1. alpha-SnO (No. 129), cerium replacing tin: hybrid DFT (HSE06) (remark: a further charge may be stable; this method missed its lab check) highest stable charge 1 e, lowest stable charge 0.00 e
2. MoP (P-6m2), free-standing 3.02 nm thick (0001) film, 19 atomic layers, both faces Mo-terminated, with 5.5 F atoms/nm² adsorbed in an ordered layer on the top face, 300 K, current along [11-20], by projection on atomic spheres: DFT (r2SCAN) share of the ballistic conductance (layer 12 from the top, P) 0.4 %, share of the ballistic conductance (layer 13 from the top, Mo) 7.6 %, share of the ballistic conductance (layer 14 from the top, P) 0.4 %, share of the ballistic conductance (layer 15 from the top, Mo) 8.2 %, share of the ballistic conductance (layer 16 from the top, P) 0.5 %, share of the ballistic conductance (layer 17 from the top, Mo) 11.2 %
3. Ir (No. 225), random distribution of I on the Ir sublattice, 2.9 defects per 100 lattice sites: LDA on PBEsol geometries density of states at the Fermi level 0.91 states/(eV atom)
4. α-Ga2O3 (No. 167), zinc replacing gallium, orientation-averaged, defect charge +1, spin moment 2 μ_B, concentration 1·10²⁰ cm⁻³, neglecting scattering by free electrons and holes: HSE06 (partly with r2SCAN force constants) + T-matrix and Boltzmann transport (remark: the same calculation in r2SCAN missed its lab check on dopants that give free carriers; the defect's scattering is probably a little low; leaves out scattering by the defect's spin or reorientation; the change in the bonds probably reaches beyond the atoms calculated) lattice thermal conductivity at 300 K (free paths limited by boundaries to 20 nm) 5.12 W/(m K), lattice thermal conductivity at 300 K (free paths limited by boundaries to 100 nm) 7.47 W/(m K), lattice thermal conductivity at 300 K (free paths limited by boundaries to 1000 nm) 10.6 W/(m K)
5. 4H-SiC, phosphorus replacing silicon complexed with magnesium replacing silicon, polytype 4H, defect charge -1, local symmetry C1: PBEsol at r2SCAN's lattice bond length P-C (the shortest at the defect) 1.738 Å
6. a-InGaZnO4 (cooling rate 270 K/ps), In atom (bonded to 6 O; 3.90 Å from the defect) at an O vacancy holding one H (charge -1; as H on metal; the missing O was bonded to 1 In, 1 Ga and 2 Zn; nearest metals Ga at 1.7 Å, Zn at 1.9 Å, In at 2.1 Å, Zn at 2.2 Å and Zn at 3.4 Å): DFT (r2SCAN) (remark: not checked against measurements; a learned potential made the glass; metals trap two of the electrons, and in HSE06 such forms are almost never as stable as charge +1; without the cell's charged background, about 0.2 eV higher per unit of positive charge; with the core hole its sign may differ) initial-state In 1s binding-energy shift (relative to its element's mean in the defect-free film) 0.13 eV, initial-state In 1s binding-energy shift (relative to the same atom without the defect) 0.00 eV
7. amorphous In-Zn mixed oxide with a molar In-to-Zn ratio of 1:5, Zn atom (neighbours O at 1.94, 1.96, 1.96 and 2.11 Å; nearest metal Zn at 2.72 Å; 2.5 Å from the defect) at an O vacancy (charge +2; the missing O was bonded to 4 Zn; nearest metals Zn at 2.1 Å, Zn at 2.4 Å, Zn at 2.5 Å, Zn at 3.1 Å and Zn at 3.2 Å): DFT (r2SCAN) (remark: not checked against measurements; a learned potential made the glass; includes a lasting rearrangement of the glass; without the cell's charged background, about 0.2 eV higher per unit of positive charge; with the core hole its sign may differ) initial-state Zn 1s binding-energy shift (relative to its element's mean in the defect-free film) 0.38 eV, initial-state Zn 1s binding-energy shift (relative to the same atom without the defect) 0.55 eV
8. amorphous In-Ga mixed oxide with a molar In-to-Ga ratio of 2:1, In atom (neighbours O at 2.13, 2.13, 2.15, 2.33 and 2.46 Å; nearest metal Ga at 2.93 Å; 1.96 Å from the defect) with the most spin in its sphere at an O vacancy (charge +1; the missing O was bonded to 2 In and 1 Ga; nearest metals In at 2.0 Å, Ga at 2.0 Å, In at 2.0 Å, In at 3.5 Å and In at 3.9 Å): LAK on r2SCAN geometries (remark: a learned potential made the glass; the structure isn't a minimum in HSE06; it may ionize in a larger cell; this form is never the stable one in HSE06) net s spin on the atom (in its PAW sphere) 0.069 electrons, net p spin on the atom (in its PAW sphere) 0.047 electrons, net d spin on the atom (in its PAW sphere) 0.007 electrons
9. short-circuited metal-insulator-metal stack of hexagonal wurtzite GaN(0001) with NbO2-terminated SrNbO3(001) on both sides, 8 cation planes, cubic perovskite SrNbO3 electrodes strained to the film, single domain: r2SCAN+rVV10 (remark: this method missed its lab check; an interface reacted; sensitive to the k-mesh; includes any change in the interface's bonding) change in the electron barrier on polarization switching (pointing away from the electrode minus toward it) -0.19 eV, effective screening length -0.006 Å
10. amorphous In-Zn mixed oxide with a molar In-to-Zn ratio of 2:1, O atom (bonded to 2 In and 2 Zn; 3.92 Å from the defect) at interstitial H (charge -1; as a hydroxyl; nearest metals Zn at 2.4 Å, Zn at 2.6 Å, In at 2.7 Å, In at 2.8 Å and In at 2.8 Å): DFT (r2SCAN) (remark: not checked against measurements; a learned potential made the glass; it may ionize in a larger cell; metals trap two of the electrons, and in HSE06 such forms are almost never as stable as charge +1; without the cell's charged background, about 0.2 eV higher per unit of positive charge; with the core hole its sign may differ) initial-state O 1s binding-energy shift (relative to its element's mean in the defect-free film) -0.65 eV, initial-state O 1s binding-energy shift (relative to the same atom without the defect) -0.42 eV
11. single Sn atom adsorbed on monolayer 1T-SnS2: transition-state theory on rev-vdW-DF2 with r2SCAN+rVV10's prefactor (remark: the same calculation in r2SCAN+rVV10 missed its lab check on barriers) rate per path of hopping in the easiest direction (25 °C) 1.1e+07 s⁻¹, rate per path of hopping in the easiest direction (100 °C) 1.3e+08 s⁻¹, rate per path of hopping in the easiest direction (250 °C) 2.3e+09 s⁻¹, rate per path of hopping in the easiest direction (400 °C) 1.2e+10 s⁻¹
12. bare Au(111) slab, surface Au atom (bonded to 9 Au, and to Ti of the adsorbate; level with the adsorbate-free surface's top heavy atom; one of 3 alike) beside the adsorbed product of the step TiCl4 → TiCl3* + Cl*, 0.86 nm⁻² coverage: r2SCAN ΔSCF on r2SCAN+rVV10 geometries (remark: its lab check passed, but had no case like this; the real surface's full reconstruction is left out; the product may have lower forms) core-level Au 4f7/2 binding energy (from the Fermi level, calibrated to one measured line) 83.78 eV, core-level Au 4f7/2 binding-energy shift (relative to the substrate's own line) -0.16 eV, initial-state part of the Au 4f7/2 shift (relative to the substrate's own line) -0.10 eV, final-state (screening) part of the Au 4f7/2 shift (relative to the substrate's own line) -0.06 eV
13. GaAlSb2 (P-4m2), interstitial Ti, an ordered alloy: r2SCAN+rVV10 distance from the Ti atom to its nearest neighbour, Ga (charge +2) 2.75 Å, distance from the Ti atom to its nearest neighbour, Ga (charge +1) 2.71 Å
14. indium interstitial in amorphous TiO2, Fermi level at the middle of the band gap: HSE06 on r2SCAN geometries (remark: not checked against measurements; a learned potential made the glass) most stable charge state 3 e
15. Zr (No. 194), palladium interstitial: optB86b-vdW on r2SCAN geometries (remark: not checked against measurements) solution energy (against bulk Pd) 0.85 eV
16. the first transition state in the aqueous cleavage of the Si-C bond of Si(OH)3-CH3 (a cluster model of a low-k organosilicate) by F⁻, 1 further explicit water, etchant at 1 mol/L, associative path; at this point: Si-F forms: ωB97M-V/SMD//B3LYP-D4 Si-C Wiberg bond order (bond to the leaving group) 0.77, intrinsic atomic orbital charge on the central Si 1.82 e, intrinsic atomic orbital charge on the leaving C -0.93 e, Si-F Wiberg bond order (forming bond) 0.22